Simulation summary

compound; space group; system; functional; remark; result
ordered Hf0.75Ti0.25O2; P-4m2; -; PET-OMAD-S (machine-learned potential); -; V/N 10.6 Å³/atom
AlCo2Mo; Cmmm; -; AM05; -; V/N 12.1 Å³/atom
MoTaTiW; Cmm2; -0.8% biaxial strain in the (010) plane; revTPSS; -; mean density of states in a window of roughly ±0.2 eV centred on E_F 1.009 states/eV per atom
BiO6Sr2Ti; P4/mmm; on the lattice of Sr2TiNbO6; LDA; -; mean density of states in a window of roughly ±0.2 eV centred on E_F 0.080 states/eV per atom
AlGaSe3; C2/m; -; PBE; -; "a-axis length 16.43 Å; lattice constant b 3.858 Å; c 7.469 Å; theoretical density 4.798 g/cm^3; average nearest-neighbor distance 2.471 Å; conventional unit cell angle β 102.8 deg"
S3W; Pm-3m; +2.4% biaxial strain in the (111) plane; r2SCAN; doubtful; energy difference ΔE with respect to the unstrained lattice 10.82 meV per atom
GeInPd2; C222; at 2.5 GPa; r2SCAN; -; "a-axis length 2.996 Å; lattice constant b 8.575 Å; c 5.306 Å; theoretical density 9.752 g/cm^3; average nearest-neighbor distance 2.607 Å; minimum distance from Pd to its nearest neighbors 2.584 Å"
O6Pb2ScV; Amm2; -; RPBE; -; E_f -2.13 eV/atom